Simulation summary

Formula; Symmetry; Case; Functional; Defect's acceptor level by DD-RSH-CAM, above the valence-band top [eV]; Defect's deepest level by DD-RSH-CAM, from the nearer band edge [eV]
Ag2 Se1 Sn1 Te2; Cmc21, orthorhombic; V_Ag; the study of a defect in DD-RSH-CAM (with r²SCAN+rVV10's lattice and size correction); 0.14; 0.14
HgZn2Te3; Cc; interstitial N; the study of a defect in DD-RSH-CAM (with r²SCAN+rVV10's lattice and size correction); 1.43; 0.38
CaSn2O3; Pnma; Ca vacancy; the study of a defect in DD-RSH-CAM (with r²SCAN+rVV10's lattice and size correction); 1.77; 0.84
Cu2 Mo1 O4; Fddd, orthorhombic; Nb_Mo; the study of a defect in DD-RSH-CAM (with r²SCAN's lattice and size correction); 2.35; 1.57